Relaxed structures from a DFT study of the reaction PH2* → PH* + H* (decomposition of an adsorbed fragment; the group's H moves to a surface Al atom that is two bonds from its site, and its P atom bonds to a surface As atom that is three or more bonds from its site) at two bonded surface atoms (Al-PH2 and As-H) on otherwise clean AlAs(110)

They can include metastable forms, forms that only their symmetry keeps from distorting, and reference structures, such as a clean host or a free molecule. Many lattices were held, and may come from another functional. Learned potentials proposed many of the starting structures, and made any amorphous part.

A slab (30 Al, 30 As, 15 H and 1 P atoms), relaxed in r2SCAN+rVV10 with the first 24 atoms held:
76
Lattice="12.0183 0 0 0 11.331 0 0 0 25" pbc="T T F"
H 0 0.912 6
H 4.006 0.912 6
H 8.012 0.912 6
H 2.003 3.366 6.041
H 6.009 3.366 6.041
H 10.015 3.366 6.041
H 0 6.578 6
H 4.006 6.578 6
H 8.012 6.578 6
H 2.003 9.031 6.041
H 6.009 9.031 6.041
H 10.015 9.031 6.041
Al 0 0 7.29
Al 4.006 0 7.29
Al 8.012 0 7.29
As 2.003 4.249 7.29
As 6.009 4.249 7.29
As 10.015 4.249 7.29
Al 0 5.665 7.29
Al 4.006 5.665 7.29
Al 8.012 5.665 7.29
As 2.003 9.915 7.29
As 6.009 9.915 7.29
As 10.015 9.915 7.29
As 0 1.344 9.318
As 4.008 1.343 9.317
As 8.009 1.35 9.312
Al 2.005 2.755 9.252
Al 6.007 2.764 9.266
Al 10.014 2.76 9.266
As 0.001 7.019 9.309
As 4.008 7.002 9.33
As 8.011 7.009 9.319
Al 2.013 8.424 9.267
Al 6.006 8.422 9.263
Al 10.011 8.423 9.261
As 2.005 4.181 11.257
As 6.008 4.161 11.29
As 10.01 4.162 11.296
Al 4.021 5.6 11.333
Al 8.004 5.593 11.302
Al 12.007 5.59 11.276
As 2.008 9.811 11.304
As 6.017 9.812 11.293
As 10.006 9.819 11.286
Al 4.015 11.237 11.284
Al 12.017 11.232 11.281
Al 8.01 11.255 11.282
Al 2.013 2.719 13.229
As 4.031 1.355 13.283
As 8.004 1.371 13.274
As 12.009 1.351 13.281
As 8.001 7.008 13.32
As 12.015 7.057 13.263
Al 6.011 2.822 13.377
Al 10.01 2.78 13.359
As 4.015 6.979 13.353
Al 2.049 8.441 13.39
Al 5.986 8.441 13.374
Al 9.99 8.453 13.362
Al 11.855 5.249 14.822
Al 4.013 10.834 14.832
Al 12.013 10.825 14.822
Al 8.003 10.855 14.823
Al 7.976 5.147 14.881
As 2.045 4.278 15.152
Al 4.206 5.603 15.406
As 6.019 3.96 15.519
As 9.989 3.968 15.531
As 2 9.69 15.51
As 6.014 9.681 15.503
As 10.005 9.68 15.493
H 1.855 3.331 16.314
H 2.852 7.225 17.322
P 4.184 6.749 17.452
H 3.783 5.556 18.124

A slab (30 Al, 30 As, 15 H and 1 P atoms), relaxed in r2SCAN+rVV10 with the first 24 atoms held:
76
Lattice="12.0183 0 0 0 11.331 0 0 0 25" pbc="T T F"
H 0 0.912 6
H 4.006 0.912 6
H 8.012 0.912 6
H 2.003 3.366 6.041
H 6.009 3.366 6.041
H 10.015 3.366 6.041
H 0 6.578 6
H 4.006 6.578 6
H 8.012 6.578 6
H 2.003 9.031 6.041
H 6.009 9.031 6.041
H 10.015 9.031 6.041
Al 0 0 7.29
Al 4.006 0 7.29
Al 8.012 0 7.29
As 2.003 4.249 7.29
As 6.009 4.249 7.29
As 10.015 4.249 7.29
Al 0 5.665 7.29
Al 4.006 5.665 7.29
Al 8.012 5.665 7.29
As 2.003 9.915 7.29
As 6.009 9.915 7.29
As 10.015 9.915 7.29
As 0 1.344 9.317
As 4.008 1.343 9.318
As 8.009 1.349 9.312
Al 2.006 2.754 9.251
Al 6.007 2.765 9.269
Al 10.014 2.759 9.265
As 0 7.018 9.31
As 4.007 7.001 9.331
As 8.01 7.009 9.318
Al 2.012 8.424 9.268
Al 6.005 8.422 9.264
Al 10.01 8.423 9.26
As 2.005 4.18 11.256
As 6.009 4.16 11.295
As 10.009 4.16 11.295
Al 4.021 5.598 11.334
Al 8.004 5.591 11.299
Al 12.007 5.588 11.276
As 2.008 9.811 11.306
As 6.017 9.813 11.294
As 10.004 9.819 11.285
Al 4.015 11.238 11.286
Al 12.016 11.231 11.279
Al 8.009 11.256 11.285
Al 2.012 2.706 13.219
As 12.004 1.348 13.279
As 4.036 1.354 13.287
As 8.001 1.371 13.28
As 8.001 7.012 13.313
As 12.016 7.055 13.263
Al 6.011 2.829 13.389
Al 10.009 2.781 13.361
As 4.01 6.978 13.352
Al 2.047 8.444 13.394
Al 5.983 8.438 13.371
Al 9.993 8.453 13.36
Al 11.854 5.256 14.833
Al 0.003 10.825 14.823
Al 4.007 10.833 14.835
Al 8.012 10.848 14.823
Al 7.974 5.155 14.877
As 2.032 4.254 15.142
Al 4.174 5.604 15.409
As 6.012 3.984 15.53
As 9.984 3.973 15.53
As 2.002 9.684 15.519
As 6.016 9.683 15.498
As 10.013 9.674 15.494
H 1.842 3.304 16.302
P 3.656 6.727 17.407
H 4.929 7.342 17.562
H 4.025 5.578 18.167

A slab (30 Al, 30 As, 15 H and 1 P atoms), relaxed in r2SCAN+rVV10 with the first 24 atoms held:
76
Lattice="12.0183 0 0 0 11.331 0 0 0 25" pbc="T T F"
H 0 0.912 6
H 4.006 0.912 6
H 8.012 0.912 6
H 2.003 3.366 6.041
H 6.009 3.366 6.041
H 10.015 3.366 6.041
H 0 6.578 6
H 4.006 6.578 6
H 8.012 6.578 6
H 2.003 9.031 6.041
H 6.009 9.031 6.041
H 10.015 9.031 6.041
Al 0 0 7.29
Al 4.006 0 7.29
Al 8.012 0 7.29
As 2.003 4.249 7.29
As 6.009 4.249 7.29
As 10.015 4.249 7.29
Al 0 5.665 7.29
Al 4.006 5.665 7.29
Al 8.012 5.665 7.29
As 2.003 9.915 7.29
As 6.009 9.915 7.29
As 10.015 9.915 7.29
Al 2.005 2.743 9.22
As 4.021 1.349 9.307
As 8.012 1.347 9.33
As 12.007 1.35 9.307
Al 6.017 2.774 9.284
Al 10.009 2.773 9.283
As 4.012 7.009 9.325
As 8.013 6.993 9.324
As 12.014 7.009 9.325
Al 2.004 8.418 9.26
Al 6.023 8.418 9.262
Al 10.003 8.417 9.262
As 2.003 4.17 11.202
Al 4.057 11.211 11.243
Al 11.97 11.211 11.242
As 6.012 4.165 11.328
As 10.012 4.164 11.326
Al 4.017 5.587 11.311
Al 8.012 5.594 11.324
Al 12.007 5.587 11.312
As 6.049 9.799 11.3
As 9.978 9.799 11.299
As 2.004 9.851 11.262
Al 8.013 11.299 11.341
Al 2.005 2.514 12.998
As 4.09 1.312 13.232
As 11.937 1.312 13.231
As 0.031 7.022 13.301
As 3.973 7.022 13.3
As 8.012 7.012 13.34
Al 2.002 8.481 13.324
As 8.013 1.447 13.367
Al 5.997 8.427 13.382
Al 10.026 8.428 13.382
Al 5.986 2.887 13.464
Al 10.041 2.887 13.463
Al 4.022 10.827 14.805
Al 11.999 10.829 14.804
Al 8.011 10.864 14.846
As 2.005 3.937 14.895
Al 8.013 5.223 14.986
Al 0.121 5.508 15.219
Al 3.888 5.507 15.217
As 2.001 9.714 15.466
As 6.013 9.676 15.509
As 10.009 9.677 15.509
As 5.931 4.135 15.609
As 10.096 4.135 15.609
H 2.008 3.062 16.125
P 2.006 6.348 16.705
H 2.009 7.443 17.604
H 2.005 5.306 17.666

A slab (30 Al, 30 As, 15 H and 1 P atoms), relaxed in r2SCAN+rVV10 with the first 24 atoms held:
76
Lattice="12.0183 0 0 0 11.331 0 0 0 25" pbc="T T F"
H 0 0.912 6
H 4.006 0.912 6
H 8.012 0.912 6
H 2.003 3.366 6.041
H 6.009 3.366 6.041
H 10.015 3.366 6.041
H 0 6.578 6
H 4.006 6.578 6
H 8.012 6.578 6
H 2.003 9.031 6.041
H 6.009 9.031 6.041
H 10.015 9.031 6.041
Al 0 0 7.29
Al 4.006 0 7.29
Al 8.012 0 7.29
As 2.003 4.249 7.29
As 6.009 4.249 7.29
As 10.015 4.249 7.29
Al 0 5.665 7.29
Al 4.006 5.665 7.29
Al 8.012 5.665 7.29
As 2.003 9.915 7.29
As 6.009 9.915 7.29
As 10.015 9.915 7.29
Al 2 8.413 9.244
As 8.02 1.349 9.31
As 12.01 1.347 9.321
As 4.013 1.357 9.31
Al 1.999 2.753 9.258
Al 6.023 2.761 9.27
Al 10.016 2.767 9.269
As 4.006 7.003 9.304
As 8.017 6.997 9.332
As 12.014 7.001 9.329
Al 6.012 8.417 9.262
Al 10.011 8.428 9.274
Al 4.038 5.531 11.245
As 1.988 9.88 11.226
As 2.005 4.137 11.284
As 6.037 4.132 11.311
As 10.032 4.114 11.321
Al 8.036 5.567 11.318
Al 12.008 5.56 11.31
As 6.016 9.848 11.272
As 9.982 9.844 11.305
Al 4.019 11.272 11.286
Al 7.99 11.305 11.316
Al 11.986 11.26 11.302
As 4.037 7.034 13.125
Al 2.007 8.335 13.117
As 4.03 1.371 13.324
As 7.965 1.425 13.331
Al 1.989 2.738 13.325
As 8.026 7.003 13.312
As 12.011 6.96 13.297
Al 6.036 8.437 13.305
Al 10.045 8.41 13.334
As 0.017 1.269 13.393
Al 10.012 2.792 13.444
Al 5.951 2.936 13.5
Al 4.25 10.817 14.796
Al 8.106 10.866 14.815
Al 7.913 5.189 14.947
Al -0.001 10.687 14.915
As 1.896 4.351 15.162
Al 3.85 5.907 15.253
As 2.221 9.549 15.289
Al 11.748 5.593 15.376
As 9.904 3.991 15.532
As 6.161 9.609 15.496
As 10.019 9.569 15.539
As 5.781 4.286 15.581
H 2.05 3.48 16.388
H 11.823 6.571 16.623
P 2.825 7.703 16.715
H 4.05 8.35 17.048

A slab (30 Al, 30 As, 15 H and 1 P atoms), relaxed in r2SCAN+rVV10 with the first 24 atoms held:
76
Lattice="12.0183 0 0 0 11.331 0 0 0 25" pbc="T T F"
H 0 0.912 6
H 4.006 0.912 6
H 8.012 0.912 6
H 2.003 3.366 6.041
H 6.009 3.366 6.041
H 10.015 3.366 6.041
H 0 6.578 6
H 4.006 6.578 6
H 8.012 6.578 6
H 2.003 9.031 6.041
H 6.009 9.031 6.041
H 10.015 9.031 6.041
Al 0 0 7.29
Al 4.006 0 7.29
Al 8.012 0 7.29
As 2.003 4.249 7.29
As 6.009 4.249 7.29
As 10.015 4.249 7.29
Al 0 5.665 7.29
Al 4.006 5.665 7.29
Al 8.012 5.665 7.29
As 2.003 9.915 7.29
As 6.009 9.915 7.29
As 10.015 9.915 7.29
Al 6.01 2.741 9.238
As 4.002 1.337 9.323
As 8.018 1.343 9.314
As 12.017 1.332 9.329
Al 1.997 2.753 9.261
Al 10.021 2.762 9.274
As 0 7.001 9.331
As 3.998 7.026 9.304
As 8.018 7.022 9.305
Al 1.99 8.432 9.273
Al 6.01 8.427 9.264
Al 10.025 8.427 9.264
As 6.013 4.212 11.205
As 1.993 4.172 11.274
As 10.018 4.152 11.306
Al 3.989 5.599 11.268
Al 8.042 5.6 11.275
Al 12 5.597 11.334
As 1.998 9.803 11.328
As 6.013 9.817 11.299
As 10.01 9.802 11.309
Al 4.001 11.235 11.295
Al 8.021 11.244 11.284
Al 12.01 11.245 11.318
Al 6.036 2.81 13.183
As 4.026 1.384 13.292
As 8.026 1.383 13.265
As 11.996 1.38 13.325
Al 1.998 2.763 13.291
As 7.995 6.948 13.302
As 4.016 6.983 13.277
Al 10.006 2.854 13.429
As 12.001 6.962 13.354
Al 1.974 8.399 13.402
Al 6.021 8.42 13.359
Al 10.011 8.4 13.377
Al 4.009 10.828 14.811
Al 12.011 10.818 14.833
Al 8.009 10.854 14.805
Al 4.171 5.317 15.038
Al 8.013 5.243 15.074
As 1.946 4.304 15.255
Al 11.793 5.634 15.442
As 5.975 3.677 15.511
As 2.012 9.679 15.509
As 6.014 9.681 15.482
As 9.993 9.673 15.49
As 9.98 3.978 15.593
P 6.093 6.014 16.331
H 2.077 3.321 16.396
H 11.933 6.566 16.717
H 6.053 5.538 17.667

A slab (30 Al, 30 As, 15 H and 1 P atoms), relaxed in r2SCAN+rVV10 with the first 24 atoms held:
76
Lattice="12.0183 0 0 0 11.331 0 0 0 25" pbc="T T F"
H 0 0.912 6
H 4.006 0.912 6
H 8.012 0.912 6
H 2.003 3.366 6.041
H 6.009 3.366 6.041
H 10.015 3.366 6.041
H 0 6.578 6
H 4.006 6.578 6
H 8.012 6.578 6
H 2.003 9.031 6.041
H 6.009 9.031 6.041
H 10.015 9.031 6.041
Al 0 0 7.29
Al 4.006 0 7.29
Al 8.012 0 7.29
As 2.003 4.249 7.29
As 6.009 4.249 7.29
As 10.015 4.249 7.29
Al 0 5.665 7.29
Al 4.006 5.665 7.29
Al 8.012 5.665 7.29
As 2.003 9.915 7.29
As 6.009 9.915 7.29
As 10.015 9.915 7.29
Al 6.013 8.408 9.231
As 12.013 1.345 9.319
As 4.007 1.36 9.309
As 8.023 1.354 9.313
Al 1.993 2.754 9.259
Al 6.018 2.761 9.27
Al 10.019 2.768 9.269
As 4.005 7.005 9.304
As 8.02 7 9.333
As 12.013 6.993 9.333
Al 1.994 8.417 9.263
Al 10.024 8.429 9.276
Al 4.001 5.534 11.243
As 6.031 9.884 11.197
As 1.983 4.148 11.283
As 6.014 4.125 11.316
As 10.005 4.111 11.325
Al 8.02 5.557 11.308
Al 11.992 5.572 11.327
As 1.998 9.845 11.282
As 10.033 9.843 11.311
Al 0.014 11.292 11.321
Al 3.996 11.268 11.278
Al 8.043 11.277 11.297
As 3.977 7.035 13.131
Al 5.993 8.359 13.093
As 4.009 1.365 13.314
As 8.023 6.988 13.314
As 12.014 6.981 13.307
Al 1.962 8.432 13.319
Al 10.035 8.41 13.343
As 7.987 1.306 13.367
As 0.039 1.394 13.365
Al 6.012 2.814 13.441
Al 2.054 2.867 13.392
Al 10.024 2.791 13.454
Al 3.777 10.828 14.801
Al 8.103 5.125 14.913
Al 8.067 10.746 14.883
Al 11.968 10.82 14.853
As 2.215 4.546 15.244
Al 4.476 5.881 15.201
As 5.85 9.61 15.237
Al 11.959 5.645 15.397
As 10.11 4.015 15.54
As 6.056 4.052 15.526
As 1.907 9.576 15.533
As 10.017 9.566 15.551
H 2.261 3.612 16.436
H 11.96 6.609 16.66
H 6.6 7.281 16.695
P 5.265 7.78 16.653
